| Compound | Space group | Case | Theory | Volume per atom [Å^3/atom] |
|---|---|---|---|---|
| Ti3Ni2Si3Ge | Cm | - | r2SCAN | 13.8 |
| SrTe3 | P-421m | at 0.5 GPa | GAM | 36.2 |
| Zr<sub>3</sub>VO | Cmcm | spin-polarized, FM | r2SCAN | 17.3 |
| ScInSe<sub>2</sub> | P-3m1 | - | PET-MAD-S 1.6 (machine-learned potential) | 26.1 |